Computed values

1. α-cristobalite SiO2(101) surface with a single-silanol density of 4.9 nm⁻², reaction O-H* + SiH(NMe2)3 → O-SiH(NMe2)2* + HNMe2 (first ligand exchange), surface cell area 1.63 nm²: ωB97M-V//r²SCAN+rVV10 (remark: not checked against measurements) adsorption energy before reaction (negative if bound) -0.97 eV, reaction energy (from the separated reactants to the separated products) -1.16 eV, reaction energy (from the separated reactants to the separated products, at the best site found) -1.18 eV, reaction energy (from the separated reactants to the adsorbed products, before desorption) -1.52 eV, desorption energy of the gaseous product 0.36 eV
2. H-terminated Si(001)-(2×1) except at the reaction site, reaction Ge2H6(g) → GeH3* + GeH3* (dissociative adsorption) at neighbouring atoms of two dimers in one row (bare Ge and bare Ge), surface cell area 2.36 nm²: rev-vdW-DF2//r²SCAN+rVV10 (remark: not checked against measurements) adsorption energy before reaction (negative if bound) -0.62 eV, reaction energy (from the separated reactants to the product) -2.30 eV
3. otherwise hydrogen-terminated Si(110) surface, reaction SiH3CH3(g) → SiH3* + CH3* (dissociative adsorption) at two top atoms that surface each other across a trough (bare Si and bare Si), surface cell area 1.25 nm²: rev-vdW-DF2//r²SCAN+rVV10 (remark: not checked against measurements) adsorption energy before reaction (negative if bound) -0.25 eV, reaction energy (from the separated reactants to the product) -2.21 eV
4. OH-covered 4H-SiC(0001) (one OH on each outermost Si), etch step (*C)3Si(OH) + HF(g) → (*C)2SiF(OH) + *CH (HF breaking the Si-C back bond), 0.98 nm² supercell: HSE06-D3(BJ)//r²SCAN+rVV10 (remark: not checked against measurements; on the hexagonally stacked one of this polytype's two terraces) adsorption energy before reaction (negative if bound) -0.48 eV, reaction energy (from the separated reactants to the product) 1.56 eV
5. H-covered Ge(110) with one adatom bound to each topmost Ge, etch step (*Ge)(*GeH)2GeF + H2O(g) → (*Ge)(*GeH)GeF(OH) + *GeH2 (H2O breaking the Ge-Ge chain bond), 1.36 nm² supercell: HSE06-D3(BJ)//r²SCAN+rVV10 (remark: not checked against measurements) adsorption energy before reaction (negative if bound) -0.28 eV, reaction energy (from the separated reactants to the product) 0.84 eV
6. clean amorphous HfO2 surface, etch step *HfF + HF(g) → *HfF-F + H (on 1 O) (HF splitting its H-F bond; once the site has reacted with 1 HF), surface unit cell of 1.19 nm²: rev-vdW-DF2//r²SCAN+rVV10 (remark: not checked against measurements; one patch of a glass that a learned potential made) adsorption energy before reaction (negative if bound) -0.49 eV, reaction energy (from the separated reactants to the product) -0.30 eV
7. β-Si3N4(0001) with 6.0 NH2 and 6.0 NH per nm², etch step (*N)HfF3 + H2O(g) → *NH + HfF3(OH)(g) (H2O breaking the last Hf-N back bond; once the site has reacted with 2 HF; Hf in place of the reacting Si atom; the site also has a dative bond to *NH2), 1.50 nm² cell: HSE06-D3(BJ)//r²SCAN+rVV10 (remark: not checked against measurements) adsorption energy before reaction (negative if bound) -0.40 eV, reaction energy (from the separated reactants to the separated products) 1.13 eV, reaction energy (from the separated reactants to the adsorbed products, before desorption) -0.73 eV, desorption energy of the gaseous product 1.86 eV